Calculated properties

| formula | symmetry | system | theory | remark | result |
|---|---|---|---|---|---|
| Si₂H₆(ads) → 2 SiH₃(ads) on Ru(0001) with 11.8 preadsorbed Si atoms per nm² | - | surface cell area 1.02 nm² | harmonic transition-state theory on r2SCAN+rVV10//rev-vdW-DF2 | the same calculation in rev-vdW-DF2 missed its lab check on clean surfaces' barriers; the surface itself rearranges; the layer rearranges into a lower form than its reference; the layer has a lower arrangement that the search missed; a lower path, on which other bonds change too, may exist | log10 of the backward rate constant in s⁻¹ (300 °C, per site at unit coverages) -10.8 |
| amorphous In2O3 | - | O atom (bonded to 4 In; 3.40 Å from the defect) at an O vacancy (charge 0; the missing O was bonded to 3 In; nearest metals In at 1.8 Å, In at 1.8 Å, In at 2.5 Å, In at 3.4 Å and In at 3.7 Å) | LAK on r2SCAN geometries | such values missed their lab check; a learned potential made the glass | quadrupole coupling C_Q of ¹⁷O 2.99 MHz |
| scission of surface-bound CHC into surface-bound CH and a carbon adatom on the Al/Co termination of CoAl(110) | - | - | RPBE//rev-vdW-DF2 | not checked against measurements | reaction energy (each species adsorbed separately) 0.10 eV |
| gas-phase ion-pair formation e⁻ + SnMe3(CH2Ph) → SnMe3⁺ + CH2Ph⁻ + e⁻ | - | - | B2GP-PLYP-D3(BJ)//ωB97X-D3(BJ) | not checked against measurements | thermochemical threshold energy at 0 K 8.01 eV |
| amorphous In-Ga-Zn oxide (In:Ga:Zn = 2:2:1) | - | Zn atom (bonded to 4 O; 2.84 Å from the defect) at interstitial H (charge -1; as a hydroxyl; nearest metals Zn at 2.5 Å, Ga at 2.5 Å, In at 2.8 Å, Zn at 2.8 Å and In at 3.0 Å) | r2SCAN meta-GGA | such values missed their lab check; a learned potential made the glass; metals trap two of the electrons, and in HSE06 such forms are almost never as stable as charge +1 | quadrupole coupling C_Q of ⁶⁷Zn 20.8 MHz; field-gradient asymmetry η 0.55 |
| rearranged bare (010) surface of β-Ga₂O₃ after fluorine replaces 0.7 oxygen atoms per square nanometer in a ratio of 2 F to one O | - | 1.37 nm² surface cell | r2SCAN+rVV10 | a rebuilt layer, which a real surface needn't reach; from a provisional projection | mean F-Ga ICOHP (added F bonded to 2 Ga) -4.24 eV; mean F-Ga bond order ICOBI (added F bonded to 2 Ga) 0.38 |
| HfSiO₄ | #141 | interstitial hydrogen complexed with an oxygen vacancy defect (Hᵢ–Vac_O), charge -2, spin 1/2, about C1 symmetry, nucleus: Si with 3 O at 1.70 to 1.72 Å, 2.7 Å from the atom with the most spin | r2SCAN on HSE06 geometries | - | net spin on the atom (in its Voronoi cell) 0.087 electrons |
| CH3NCH adsorbed on Sc/Si-terminated ScSi(010) (axes c < a < b) | - | - | rev-vdW-DF2 | - | net Bader charge on the adsorbate -1.78 e; work function change on adsorption (one adsorbate per 1.16 nm²) -0.04 eV; highest harmonic wavenumber of the adsorbate 2984 cm-1 |